Simulation summary

Calculations on Fe₇O₉F₃ (P1) with r2SCAN+U yield a formation energy from the elements of -1.86 eV atom⁻¹.

Calculations on Os₂VTa (Fm-3m) with PBE yield a calculated density of 16.86 g/cm³, an E_hull (compound itself excluded from the hull) of 64 meV/atom, an E_coh per atom of 7.77 eV atom⁻¹ and a density of states at the Fermi energy of 1.29 per eV per atom.